First-principles data

crystal	case	theory	remark	absolute electrostatic potential energy difference between the vacuum regions on either side of the slab [eV]	change in ionization potential relative to the bare film (from the bulk VBM, averaged over both surfaces) [eV]
a free-standing (010) film of 6 cation layers cut from non-polar orthorhombic (Pbcn) Hf0.5Zr0.5O2	indexed on a 4.9 × 5.7 × 5.2 Å cell, Hf and Zr in alternate planes, with 1 H2O taken up on each face per 26 Å² cell	HSE06 on r2SCAN+rVV10 geometries	not checked against measurements; it may have no barrier to the lower form; sensitive to the arrangement of H; only metastable	0.37	-0.12